Calculated properties

Crystal & System & Theory & d(H_ads–Rh_surf), shortest [angstrom] & H–H bond length in the adsorbate [angstrom] \\
\hline
H$_2$ adsorbed on Rh(111) precovered with 1.9 hfac per nm² & 1.57 nm² cell, hfac: hexafluoroacetylacetonate & rev-vdW-DF2 & 1.69 & 0.92 \\